Within r²SCAN, Mn at the Al site of the metastable Σ5 (310)[001] symmetric tilt boundary in θ-phase CuAl$_{2}$ (substituting for Al 2.6 Å from the boundary plane, one solute atom per 0.91 nm²) (remark: not checked against measurements) is found to have a segregation energy from a substitutional site in bulk CuAl2 (negative if bound) of -0.37 eV.